SrMg₄ [I4/m, No. 87]
functional: HSE06
electronic density of states near the Fermi level (within about 0.2 eV): 0.421 states/eV per atom

YFe₂GeSi [I4mm, No. 107]
functional: PBEsol+SOC
electronic density of states near the Fermi level (within about 0.2 eV): 0.974 states/eV per atom
maximum local spin moment: 0.169 μ_B
largest absolute orbital contribution to an atom's magnetic moment: 0.005 μ_B

SbB3P2As2 [P3m1]
functional: rMS-RPBEl
electronic density of states near the Fermi level (within about 0.2 eV): 0.116 states/eV per atom

In2Al2N3P [P3m1]
functional: r²SCAN
electronic density of states near the Fermi level (within about 0.2 eV): 0.135 states/eV per atom

tungsten diphosphide [C2/m, No. 12]
functional: r2SCAN+SOC
electronic density of states near the Fermi level (within about 0.2 eV): 0.265 states/eV per atom

NbPd₂ [Immm, No. 71], ε_biax = -2% in the (100) plane
functional: rVV10
electronic density of states near the Fermi level (within about 0.2 eV): 0.651 states/eV per atom
Fermi velocity averaged over the Fermi surface: 4.778 10⁵ m/s
strain energy: 12.55 meV/atom
average in-plane stress (tensile positive): -5.964 GPa

Gd2BiO2 [I4/mmm]
functional: HSE12
electronic density of states near the Fermi level (within about 0.2 eV): 0.101 states/eV per atom
spin polarization near the Fermi level: -1.55 %
maximum local spin moment: 6.942 μ_B

AgPdZn₂ [P4/mmm, No. 123]
functional: LDA (VWN)+SOC
electronic density of states near the Fermi level (within about 0.2 eV): 0.333 states/eV per atom

Rh₅Pb₃ [Cmmm, No. 65]
functional: rev-vdW-DF2
electronic density of states near the Fermi level (within about 0.2 eV): 0.621 states/eV per atom

TiHfCN [Pmm2, No. 25]
functional: r²SCAN
electronic density of states near the Fermi level (within about 0.2 eV): 0.569 states/eV per atom
Fermi velocity averaged over the Fermi surface: 2.892 10⁵ m/s
Drude plasma energy ħω_p averaged over directions: 3.553 eV
direction-averaged ρλ: 13.83 10⁻¹⁶ Ω m²

TaPtGa [P6₃/mmc, No. 194]
functional: r2SCAN+rVV10
electronic density of states near the Fermi level (within about 0.2 eV): 0.635 states/eV per atom

TaNbSSe₃ [P3m1, No. 156]
functional: rVV10
electronic density of states near the Fermi level (within about 0.2 eV): 0.921 states/eV per atom
G_VRH: 20.66 GPa
Young's modulus (Voigt–Reuss–Hill average): 54.16 GPa
c11: 147.8 GPa
c12: 51.76 GPa
c13: 11.49 GPa

RhCuTe₄ [P2/m, No. 10]
functional: OFR2
electronic density of states near the Fermi level (within about 0.2 eV): 0.331 states/eV per atom

YAgAl [P6̄2m, No. 189]
functional: OFR2
electronic density of states near the Fermi level (within about 0.2 eV): 0.592 states/eV per atom

Ga₃Al₂N₃As₂ [R3m, No. 160]
functional: r2SCAN+rVV10+SOC
electronic density of states near the Fermi level (within about 0.2 eV): 0.102 states/eV per atom

Zr₂Si₃C₅ [I4̄m2, No. 119], with the lattice vectors of Ti₂Si₃C₅
functional: rev-vdW-DF2
electronic density of states near the Fermi level (within about 0.2 eV): 0.114 states/eV per atom

Lu₄SnN₂S [P6̄m2, No. 187]
functional: r2SCAN+SOC
electronic density of states near the Fermi level (within about 0.2 eV): 0.272 states/eV per atom

La₃In₂Ga [P3̄m1, No. 164], +0.75% uniaxial deformation along [112̄0]
functional: LDA
electronic density of states near the Fermi level (within about 0.2 eV): 0.673 states/eV per atom

VAl [Cmmm, No. 65]
functional: LDA
electronic density of states near the Fermi level (within about 0.2 eV): 0.664 states/eV per atom
Fermi velocity averaged over the Fermi surface: 3.631 10⁵ m/s

platinum monogermanide [P4/nmm, No. 129]
functional: PBEsol
electronic density of states near the Fermi level (within about 0.2 eV): 0.158 states/eV per atom
Drude plasma energy ħω_p averaged over directions: 4.800 eV
intraband plasma frequency ω_p (E ∥ ab): 4.841 eV
unscreened plasma frequency along c: 4.716 eV
direction-averaged ρλ: 21.31 10⁻¹⁶ Ω m²
basal-plane resistivity scaling figure of merit (ρ_0λ): 21.50 10⁻¹⁶ Ω m²

WRu₂Ni [P4/mmm, No. 123]
functional: PBEsol+SOC
electronic density of states near the Fermi level (within about 0.2 eV): 0.618 states/eV per atom

GaGeSb [R3̄m, No. 166]
functional: HSE06
electronic density of states near the Fermi level (within about 0.2 eV): 0.037 states/eV per atom

Si₄GeSn₃ [R3m, No. 160], ε_biax = -2% in the (0001) plane
functional: HSE06
electronic density of states near the Fermi level (within about 0.2 eV): 0.143 states/eV per atom
strain energy: 8.631 meV/atom
average in-plane stress (tensile positive): -2.574 GPa

PtTe [P4₂/mmc, No. 131]
functional: HSE06
electronic density of states near the Fermi level (within about 0.2 eV): 0.034 states/eV per atom